At the HSE06+D3 level, CuI (Cmcm) shows a calculated least direct gap of 2.97 eV, a calculated band gap with spin-orbit coupling of 2.80 eV, a density of 5.79 g/cm³ and an energy above competing phases of 56 meV/atom. As measured, CuI (F-43m) has a band gap of 3.0 eV (approximate). As measured, CuI (marshite, F-43m) has a density of 5.63 g/cm³. As measured, CuI (γ, zincblende, F-43m) has a band gap of 3.12 eV (direct). At the r2SCAN+rVV10 level, ScSbO4 (P2/c) shows a bulk modulus of 185 GPa. According to r2SCAN+rVV10, CuPt7Sn8Te8 (P1) has a formation energy of -0.48 eV per atom. According to r2SCAN+rVV10, a (0001)-oriented Sc5C2N2 surface (R-3m) has a surface energy of 0.88 J/m². According to r2SCAN meta-GGA, Ba4RuO5 (Immm) has a largest atomic moment of 1.01 μB, a magnetisation of 0.00 T and a lead of parallel spins over the best other order of -55.6 meV per magnetic atom. According to r2SCAN meta-GGA, LiRh3O6 (Cm) has a shear modulus of 65 GPa and a Young's modulus of 170 GPa. According to r2SCAN+rVV10, As2S9 (C222_1) has a density of 2.48 g/cm³, an energy above competing phases of 72 meV/atom and a cohesive energy of 3.08 eV/atom. At the a learned potential, on a structure that the potential relaxed and DFT didn't level, ZrZnGe (P4/nmm) shows a volume by a learned potential, on a structure that it relaxed and DFT didn't of 17.01 Å³ per atom, a formation energy by a learned potential, on a structure that it relaxed and DFT didn't of -0.550 eV per atom and an energy above rivals by a learned potential, on a structure that it relaxed and DFT didn't of 55 meV per atom. According to HSE06 hybrid DFT, Ca2PbSnSi2O10 (P2_1/c) has a calculated band gap of 4.14 eV. At the RPBE level, the (0001) surface of Mg2Ni3P (R-3m) shows an adsorption energy of H by RPBE of -0.58 eV. At the G0W0 with spin-orbit coupling level, Zn2In4Se7S (R3m) shows a calculated band gap of 1.26 eV. According to r2SCAN+rVV10, CdSnAs2 (Cmmm) has a net magnetic moment of 0.00 μB per atom. According to r2SCAN meta-GGA, Ag6(TeO6)(O2) (R-3) has a bulk modulus of 46 GPa. According to r2SCAN meta-GGA, PdPt3Pb4 (P-3m1) has a formation energy of -0.31 eV per atom. At the r2SCAN meta-GGA level, ScRhGe (Ima2) shows a bulk modulus of 149 GPa. At the r2SCAN meta-GGA level, Pd2Sc2O7 (Fd-3m) shows a volume of 10.7 Å³ per atom.